Computed values

Formula & Space group & Functional & Result \\
\hline
Cs2TeS4 & C2/m & r²SCAN+rVV10 & net magnetic moment 0.00 μB/atom \\
TbCoGa4Ge & P4/mmm & r²SCAN & formation energy -0.41 eV/atom \\
rhombohedral MgCaS2 & R-3m & r²SCAN+rVV10 & bulk modulus 72 GPa \\
Fe13Rh3 & P4/mmm & r²SCAN & shear modulus 85 GPa; Young's modulus 224 GPa \\